Calculated properties

vdW-DF-cx gives the (100) surface plane of BaZnTiSe<sub>4</sub> (No. 125) (film thickness 4.1 Å) an ionization potential of 5.46 eV. GGA-PBEsol predicts that Ni<sub>Ir</sub> in HfIrAl<sub>2</sub> (No. 63) (site fraction 1/8) has a substitution energy of 0.50 eV. mBEEF predicts that the (100) surface of BaAg2Al2 (I4/mmm) (8.9 Å film) has a density of states within about 0.2 eV of the Fermi level of 0.613 states/eV per atom. r2SCAN+D3(BJ) predicts that N<sub>S</sub> (site 2 of 7) in Pt<sub>3</sub>SnSeS<sub>7</sub> (No. 1) (site fraction 1/28) has a lattice constant a of 3.581 Å, a lattice constant b of 6.191 Å, a lattice constant c of 11.36 Å, a mean distance from the doped site to its 3 nearest neighbours of 2.110 Å and a change in volume per atom of -1.062 %.